DFT results

Compound; Space group; Case; measured; Functional; Remark; Result
W2Se3Te; P3m1, trigonal; neutral antisite W on the Se sublattice (site 3 of 3), 24-atom cell, from the pure elements; -; GGA-PBEsol; doubtful: it includes the strain energy of another functional's geometry; formation enthalpy 5.3 eV
TaMoSe4; P-6m2, hexagonal; Cl-for-Se substitution (next to 3 Ta), 1 in 16; -; PBE+D3(BJ); -; "unit cell dimension a 3.340 angstrom; unit-cell parameter c 12.70 angstrom; average bond length at the dopant site (3 nearest neighbors) 2.560 angstrom; volumetric strain based on volume per atom -0.417 %"
TaSiC2; P6_3mc, hexagonal; -; -; MACE-MPA-0 (machine-learned potential); -; "modulus of rigidity (Hill average) 55.70 GPa; isotropic Young's modulus in the Voigt–Reuss–Hill (VRH) scheme 150.0 GPa; second-order elastic constant C11 267.5 GPa; second-order elastic constant C12 115.4 GPa; second-order elastic constant C13 117.5 GPa; second-order elastic constant C33 234.2 GPa"
Lu2Si4TaNbO16; P-4m2; neutral Si vacancy (site 1 of 3), 24-atom cell; -; AM05; -; "total magnetization of the cell 2 Bohr magnetons; maximum atom-resolved spin moment 0.587 Bohr magnetons"
Ge3Si7; Cm, monoclinic; -; -; GGA-PBE; -; "unit cell dimension a 13.03 angstrom; lattice parameter b 3.929 angstrom; unit-cell parameter c 9.623 angstrom"
Si3C; P-4m2, tetragonal; O-for-C substitution, 1 in 8; -; GGA-PBE; -; substitution energy E_sub -3.3 eV
Ruddlesden–Popper K2NiF4; -; -; ordered moment 2 μB (K2NiF4 type, for Ni); GGA-PBE; -; maximum atom-resolved spin moment 1.593 Bohr magnetons
MgGeN2; P3m1, trigonal; In-for-Ge substitution, 1 in 9; -; LDA; doubtful: the moment doesn't fit the electron count, so bands are partly filled on this k-mesh; "total magnetization of the cell 0.864 Bohr magnetons; maximum atom-resolved spin moment 0.225 Bohr magnetons"